Calculated properties

We ran PBE0-D3(BJ)//ωB97X-D3(BJ) on the gas-phase ion-pair formation e⁻ + Cr(PF3)2 → Cr(PF3)⁺ + PF3⁻ + e⁻ (remark: not checked against measurements) and found that its thermodynamic threshold (T = 0 K) is 6.68 eV.
When gas-phase ZrCl2(NH2)⁺ production via e⁻ + ZrCl2(NH2)2 → ZrCl2(NH2)⁺ + NH2 + 2e⁻ is calculated with CCSD(T)//ωB97X-D3(BJ) (remark: not checked against measurements), the thermodynamic threshold (T = 0 K) is 11.41 eV.
We ran ωB97M-V//ωB97X-D3(BJ) on the gas-phase dissociative ionization e⁻ + MoOF2 → MoF2 + O⁺ + 2 e⁻ (remark: not checked against measurements) and found that its thermodynamic threshold (T = 0 K) is 20.43 eV.
When the gas-phase ion-pair formation e⁻ + PdCp(OH) → PdCp⁺ + OH⁻ + e⁻ is calculated with ωB97M-V//ωB97X-D3(BJ) (remark: not checked against measurements; a ground state's spin is unsure), the thermodynamic threshold (T = 0 K) is 7.79 eV.
We ran r²SCAN-D4//ωB97X-D3(BJ) on the gas-phase dissociative electron attachment e⁻ + Mg(SiH3)Cl → MgCl⁻ + SiH3 (remark: not checked against measurements) and found that its thermodynamic threshold (T = 0 K) is 0.94 eV.
We ran ωB97M-V//ωB97X-D3(BJ) on dissociative electron capture by gaseous As(O)H2 to give AsH2⁻ and atomic oxygen (remark: not checked against measurements) and found that its thermodynamic threshold (T = 0 K) is 2.07 eV.
When dissociative electron capture by gaseous CH2Cl to give CHCl⁻ and atomic hydrogen is calculated with CCSD(T)//ωB97X-D3(BJ) (remark: not checked against measurements), the thermodynamic threshold (T = 0 K) is 3.10 eV.
We ran ωB97M-V//ωB97X-D3(BJ) on the polar dissociation of an isolated CF3CF2CH3 molecule to CH3CF2⁺ and CF3⁻ by electron impact (parent molecule: 1,1,1,2,2-pentafluoropropane) (remark: not checked against measurements) and found that its thermodynamic threshold (T = 0 K) is 9.94 eV.